Ga2MnWO8 [Cmmm], Hg incorporated on the Ga sublattice (Hg_Ga), sublattice concentration 1/8 / r2SCAN+rVV10 (remark: doubtful) / total spin magnetic moment of the cell 11 μ_B
In<sub>4</sub>Al<sub>4</sub>PAs<sub>7</sub> [R3m], V<sub>As</sub><sup>×</sup> (site 5 of 7), 48-atom cell / DFT-HSE06 (remark: doubtful) / total spin magnetic moment of the cell 0.500 μ_B / largest single-site spin moment (m<sub>max</sub>) 0.075 μ_B
In3Al2AsSb4 [Imm2], neutral Al vacancy (next to 2 As and 2 Sb), 30-atom cell / r2SCAN+D4 (remark: doubtful: the moment doesn't fit the electron count, so bands are partly filled on this k-mesh) / total spin magnetic moment of the cell 1.115 μ_B / largest single-site spin moment (m<sub>max</sub>) 0.199 μ_B
Rb<sub>2</sub>SnSb<sub>2</sub> [C2/c], Te<sub>Sb</sub>, 1 in 12 / PBEsol+D3 / total spin magnetic moment of the cell 0.962 μ_B / largest single-site spin moment (m<sub>max</sub>) 0.171 μ_B
PtCoO2 [R-3m], Nb substituting for Co, 1 in 7 / DFT (LDA) (remark: doubtful: the smearing may have much effect on the result) / total spin magnetic moment of the cell 0.000 μ_B / largest single-site spin moment (m<sub>max</sub>) 0.000 μ_B
Sr<sub>2</sub>MnTe<sub>2</sub>F<sub>2</sub> [P-4m2], Cu<sub>Mn</sub>, 1 in 4 / r2SCAN+rVV10 (remark: doubtful: the moment doesn't fit the electron count, so bands are partly filled on this k-mesh) / total spin magnetic moment of the cell 4.199 μ_B / largest single-site spin moment (m<sub>max</sub>) 4.392 μ_B
Cr<sub>3</sub>GeC [Cmcm], Si<sub>Ge</sub>, 1 in 6 / DFT-r2SCAN (remark: doubtful) / total spin magnetic moment of the cell 20.64 μ_B
Cd<sub>2</sub>Si<sub>2</sub>PAs<sub>3</sub> [C2], Ge<sub>P</sub>, 1 in 4 / DFT-PBEsol (remark: doubtful: the moment doesn't fit the electron count, so bands are partly filled on this k-mesh) / total spin magnetic moment of the cell 0.557 μ_B / largest single-site spin moment (m<sub>max</sub>) 0.100 μ_B
MgHgCdTe<sub>3</sub> [P3m1], Cu<sub>Cd</sub> (site 2 of 2), 16.7% Cu / DFT (LDA) (remark: doubtful) / total spin magnetic moment of the cell 0.227 μ_B / largest single-site spin moment (m<sub>max</sub>) 0.041 μ_B
CrIr<sub>7</sub> [Fm-3m], Co<sub>Cr</sub>, 1 in 4 / DFT-PBEsol (remark: doubtful) / total spin magnetic moment of the cell 5.18 μ_B
α-magnesium nitride, Mo<sub>Mg</sub>, 1 in 24 / DFT-PBEsol / total spin magnetic moment of the cell 3.926 μ_B / largest single-site spin moment (m<sub>max</sub>) 1.485 μ_B
Al<sub>8</sub>PAs<sub>5</sub>Sb<sub>2</sub> [Pm], V<sub>Al</sub><sup>×</sup> (site 7 of 8), 64-atom cell / r2SCAN+D3(BJ) (remark: doubtful: the moment doesn't fit the electron count, so bands are partly filled on this k-mesh) / total spin magnetic moment of the cell 2 μ_B / largest single-site spin moment (m<sub>max</sub>) 0.344 μ_B